First-principles data

C10H16Ag2I4N4 [P-1] was studied in r2SCAN+rVV10, where its ⟨q_Bader⟩(Ag) equals 0.32 e, its ⟨q_Bader⟩(C) equals 0.50 e, its ⟨q_Bader⟩(N) equals -1.34 e, its ⟨q_Bader⟩(H) equals 0.12 e and its ⟨q_Bader⟩(I) equals -0.53 e.